Computed values

Task: estimate the HSE06@PBE result for GeSiN₂O (Cm) (-1% biaxial strain in the (001) plane).
Answer: theoretical energy band gap 5.28 eV

Q: What does MACE-MPA-0 (machine-learned potential) give for BaSc₂ZrO₆ (P2₁/c)?
A: The average volume per atom is 15.8 Å^3/atom.

Task: estimate the Vashishta (force field) result for 4H-SiC (P63mc) (+1.6% uniaxial strain along [1-100]).
Answer: strain energy E_s 2.667 meV atom⁻¹ and uniaxial normal stress (compression negative) 5.117 GPa

Experiment gives AlN (2H, P63mc) a band gap of 6.2 eV (300 K).
Q: What does B3LYP give for AlN (P6̄m2)?
A: The theoretical energy band gap is 1.87 eV.